First-principles data

r2SCAN run on Ta2WSn(111) slab (P42/mmc) finished: surface energy = 2.5 J/m2
r2SCAN run on Ca2CeO4(010) slab (Pbam) finished: surface energy = 0.9 J/m2
r2SCAN run on TiVMo2(111) slab (Fm-3m) finished: surface energy = 2.8 J/m2
r²SCAN+rVV10 run on LiSb3O4I2(100) slab (Amm2) finished: surface energy = 0.4 J/m2
r2SCAN run on ThBi2(210) slab (Pnma) finished: surface energy = 0.7 J/m2
r2SCAN run on LaCoO3(10-2) slab (C2/c) finished: surface energy = 1.2 J/m2
r2SCAN run on Ba2Al7Si (P4mm), (112) surface finished: surface energy = 0.8 J/m2
r²SCAN+rVV10 run on Li2BaAu3 (P6/mmm), (21-30) surface finished: surface energy = 0.8 J/m2
r2SCAN run on orthorhombic CaTiO3 (Pnma), (012) surface finished: surface energy = 1.3 J/m2
r2SCAN run on Sr3Zr4V(AsO4)8 (C2), (42-1) surface finished: surface energy = 0.7 J/m2
r2SCAN run on Sr2BiO4(011) slab (Pbam) finished: surface energy = 0.6 J/m2
r²SCAN+U run on FePO4(001) slab (Pbca) finished: surface energy = 0.6 J/m2
r²SCAN+rVV10 run on ScAsS(100) slab (Pnma) finished: surface energy = 0.8 J/m2
PBEsol run on LaNi3Cu2(11-20) slab (P6/mmm), spin polarization neglected finished: surface energy = 1.8 J/m2
r2SCAN run on AgCdGaTe3 (C2221), (510) surface finished: surface energy = 0.3 J/m2
r2SCAN run on Nb4FeP(112) slab (I422) finished: surface energy = 2.5 J/m2
r2SCAN run on Fe8Al3(10-11) slab (R-3m) finished: surface energy = 2.3 J/m2
r²SCAN+rVV10 run on scheelite-type SrMoO4(112) slab finished: surface energy = 0.8 J/m2
r2SCAN run on AgCu7Ga8O16 (C2/m), (010) surface finished: surface energy = 1.1 J/m2
r²SCAN+rVV10 run on Ag2GeTe2Se(010) slab (Cmc21) (remark: perhaps lowered by a distortion) finished: surface energy = 0.3 J/m2
PBEsol run on Hf3Ta2Ge3(10-10) slab (P63/mcm) finished: surface energy = 2.3 J/m2
r2SCAN run on TmFe3Si2(20-21) slab (P6/mmm) finished: surface energy = 2.0 J/m2
PBEsol run on ScZr3N(211) slab (Pm-3m) finished: surface energy = 1.9 J/m2
r²SCAN+rVV10 run on YSc2O4(110) slab (Cmmm) finished: surface energy = 0.4 J/m2